{"formula": "erbium manganese boride (ErMn2B6)", "sg": "Immm", "case": "wavelength: 633, thickness: 10", "xc": "r²SCAN", "minimum plasma energy over polarizations [eV]": 2.47, "median-to-maximum ratio of the plasma frequencies along the three principal axes": 0.98, "633 nm reflectivity [%]": 52, "−ε′/ε″ (633 nm)": 0.00, "L*": 77, "a* (+ red, − green)": 1}
{"formula": "strontium hafnium nitride (SrHf3N4)", "sg": "P63/mmc", "xc": "r²SCAN", "minimum plasma energy over polarizations [eV]": 4.19, "median-to-maximum ratio of the plasma frequencies along the three principal axes": 1, "solar absorptivity of a planar surface [%]": 37, "T_vis (daylight, 10 nm thick film) [%]": 82, "−ε′/ε″ (633 nm)": 2.74, "633 nm reflectivity [%]": 83}
{"formula": "intermetallic HfPdCuIn", "sg": "F-43m", "case": "wavelength: 555, thickness: 200", "xc": "PBEsol", "minimum plasma energy over polarizations [eV]": 4.18, "median-to-maximum ratio of the plasma frequencies along the three principal axes": 1, "555 nm reflectivity [%]": 40, "−ε′/ε″ (555 nm)": 0.00, "L*": 70.4, "a* (+ red, − green)": 6}
{"formula": "S2 Se1 Zr2", "sg": "C2/m", "case": "wavelength: 555, thickness: 200", "xc": "PBEsol", "minimum plasma energy over polarizations [eV]": 3.16, "median-to-maximum ratio of the plasma frequencies along the three principal axes": 0.96, "555 nm reflectivity [%]": 28, "−ε′/ε″ (555 nm)": 0.00, "L*": 60.7, "a* (+ red, − green)": 2}
{"formula": "413 MAX phase AlTi4N3", "case": "wavelength: 633, thickness: 10", "xc": "r²SCAN", "minimum plasma energy over polarizations [eV]": 1.66, "median-to-maximum ratio of the plasma frequencies along the three principal axes": 0.96, "633 nm reflectivity [%]": 66, "−ε′/ε″ (633 nm)": 0.35, "L*": 84, "a* (+ red, − green)": -1}
{"formula": "copper sulfide (Cu5S4)", "sg": "I-42m", "xc": "r2SCAN+rVV10", "minimum plasma energy over polarizations [eV]": 3.85, "median-to-maximum ratio of the plasma frequencies along the three principal axes": 1, "solar absorptivity of a planar surface [%]": 40, "T_vis (daylight, 10 nm thick film) [%]": 89, "−ε′/ε″ (633 nm)": 1.83, "633 nm reflectivity [%]": 62}
{"formula": "yttrium zirconium nitride (Y3Zr2N4)", "sg": "P-3m1", "xc": "r²SCAN", "minimum plasma energy over polarizations [eV]": 2.11, "median-to-maximum ratio of the plasma frequencies along the three principal axes": 1, "solar absorptivity of a planar surface [%]": 40, "T_vis (daylight, 10 nm thick film) [%]": 50, "−ε′/ε″ (633 nm)": 0.87, "633 nm reflectivity [%]": 66}
{"formula": "Ca7Sb3N2", "sg": "I4/mmm", "case": "wavelength: 633, thickness: 10", "xc": "PBEsol", "minimum plasma energy over polarizations [eV]": 1.39, "median-to-maximum ratio of the plasma frequencies along the three principal axes": 1, "633 nm reflectivity [%]": 25, "−ε′/ε″ (633 nm)": 0.00, "L*": 61, "a* (+ red, − green)": -2}
{"formula": "S1 Sc3 Se3", "sg": "I4132", "xc": "r²SCAN", "minimum plasma energy over polarizations [eV]": 2.74, "median-to-maximum ratio of the plasma frequencies along the three principal axes": 1, "solar absorptivity of a planar surface [%]": 69, "T_vis (daylight, 10 nm thick film) [%]": 57, "−ε′/ε″ (633 nm)": 0.00, "633 nm reflectivity [%]": 23}
{"formula": "scandium titanium nitride (Sc4TiN5)", "sg": "I4/mmm", "xc": "r2SCAN+rVV10", "minimum plasma energy over polarizations [eV]": 2.42, "median-to-maximum ratio of the plasma frequencies along the three principal axes": 1, "solar absorptivity of a planar surface [%]": 64, "T_vis (daylight, 10 nm thick film) [%]": 63, "−ε′/ε″ (633 nm)": 0.00, "633 nm reflectivity [%]": 20}
{"formula": "yttrium magnesium oxide (YMgO)", "sg": "Cmce", "xc": "r²SCAN", "minimum plasma energy over polarizations [eV]": 0.33, "median-to-maximum ratio of the plasma frequencies along the three principal axes": 0.93, "solar absorptivity of a planar surface [%]": 32, "T_vis (daylight, 200 nm thick film) [%]": 0.00, "−ε′/ε″ (555 nm)": 0.21, "555 nm reflectivity [%]": 70}
{"formula": "F1 O1 Ti1", "sg": "P4/mmm", "xc": "r2SCAN+D4", "minimum plasma energy over polarizations [eV]": 1.54, "median-to-maximum ratio of the plasma frequencies along the three principal axes": 1, "solar absorptivity of a planar surface [%]": 30}
{"formula": "Cl2 Pm2 S1", "sg": "R-3m", "xc": "r²SCAN", "minimum plasma energy over polarizations [eV]": 0.13, "median-to-maximum ratio of the plasma frequencies along the three principal axes": 1, "solar absorptivity of a planar surface [%]": 43, "T_vis (daylight, 10 nm thick film) [%]": 55, "−ε′/ε″ (633 nm)": 0.00, "633 nm reflectivity [%]": 44}
{"formula": "Pr2Tb3Ga4", "sg": "Pnma", "case": "wavelength: 633, thickness: 10", "xc": "r2SCAN+rVV10", "minimum plasma energy over polarizations [eV]": 1.00, "median-to-maximum ratio of the plasma frequencies along the three principal axes": 0.81, "633 nm reflectivity [%]": 54, "−ε′/ε″ (633 nm)": 0.32, "L*": 73, "a* (+ red, − green)": 5}
{"formula": "yttrium selenide (Y3Se4)", "sg": "C2/m", "xc": "r2SCAN+rVV10", "minimum plasma energy over polarizations [eV]": 2.29, "median-to-maximum ratio of the plasma frequencies along the three principal axes": 0.95, "solar absorptivity of a planar surface [%]": 68, "T_vis (daylight, 10 nm thick film) [%]": 85, "−ε′/ε″ (633 nm)": 0.00, "633 nm reflectivity [%]": 13}
{"formula": "strontium rhodium oxide (SrRhO3)", "sg": "Pnma", "xc": "r²SCAN", "minimum plasma energy over polarizations [eV]": 1.74, "median-to-maximum ratio of the plasma frequencies along the three principal axes": 0.86, "solar absorptivity of a planar surface [%]": 59, "T_vis (daylight, 10 nm thick film) [%]": 42, "−ε′/ε″ (633 nm)": 0.00, "633 nm reflectivity [%]": 46}
{"formula": "α-Sr2VO4", "sg": "I4/mmm", "xc": "r²SCAN", "minimum plasma energy over polarizations [eV]": 0.38, "median-to-maximum ratio of the plasma frequencies along the three principal axes": 1, "solar absorptivity of a planar surface [%]": 77, "T_vis (daylight, 10 nm thick film) [%]": 88, "−ε′/ε″ (633 nm)": 0.00, "633 nm reflectivity [%]": 13}
{"formula": "FeSn2", "sg": "P6222", "case": "wavelength: 555, thickness: 200", "xc": "r²SCAN", "minimum plasma energy over polarizations [eV]": 3.59, "median-to-maximum ratio of the plasma frequencies along the three principal axes": 1, "555 nm reflectivity [%]": 58, "−ε′/ε″ (555 nm)": 0.11, "L*": 80.6, "a* (+ red, − green)": 1}
{"formula": "lithium fluoride (Li4F3)", "sg": "R-3m", "xc": "r2SCAN+rVV10", "minimum plasma energy over polarizations [eV]": 0.05, "median-to-maximum ratio of the plasma frequencies along the three principal axes": 1, "solar absorptivity of a planar surface [%]": 39, "T_vis (daylight, 10 nm thick film) [%]": 98, "−ε′/ε″ (633 nm)": 5.64, "633 nm reflectivity [%]": 64}
{"formula": "intermetallic Ta4W", "sg": "I4/m", "case": "wavelength: 1064, thickness: 10", "xc": "PBEsol", "minimum plasma energy over polarizations [eV]": 6.70, "median-to-maximum ratio of the plasma frequencies along the three principal axes": 0.85, "1064 nm reflectivity [%]": 88, "−ε′/ε″ (1064 nm)": 2.27, "L*": 76, "a* (+ red, − green)": 0.00}
{"formula": "Sc2HCl2", "sg": "C2/m", "xc": "r²SCAN", "minimum plasma energy over polarizations [eV]": 0.20, "median-to-maximum ratio of the plasma frequencies along the three principal axes": 0.92, "solar absorptivity of a planar surface [%]": 70, "T_vis (daylight, 10 nm thick film) [%]": 49, "−ε′/ε″ (633 nm)": 0.00, "633 nm reflectivity [%]": 32}
{"formula": "La6Rh3Pd", "sg": "R3", "case": "wavelength: 633, thickness: 10", "xc": "r²SCAN", "minimum plasma energy over polarizations [eV]": 1.47, "median-to-maximum ratio of the plasma frequencies along the three principal axes": 0.82, "633 nm reflectivity [%]": 54, "−ε′/ε″ (633 nm)": 0.04, "L*": 79, "a* (+ red, − green)": -2}
{"formula": "ScIr3B2", "sg": "P6/mmm", "case": "wavelength: 633, thickness: 10", "xc": "PBEsol", "minimum plasma energy over polarizations [eV]": 3.78, "median-to-maximum ratio of the plasma frequencies along the three principal axes": 1, "633 nm reflectivity [%]": 46, "−ε′/ε″ (633 nm)": 0.00, "L*": 74, "a* (+ red, − green)": -1}
{"formula": "zirconium aluminum carbide (Zr3Al3C5)", "sg": "P63/mmc", "case": "wavelength: 555, thickness: 200", "xc": "PBEsol", "minimum plasma energy over polarizations [eV]": 0.60, "median-to-maximum ratio of the plasma frequencies along the three principal axes": 1, "transparency bandwidth above the lowest plasmon energy [eV]": 0.03, "555 nm reflectivity [%]": 32, "−ε′/ε″ (555 nm)": 0.00, "L*": 63.2}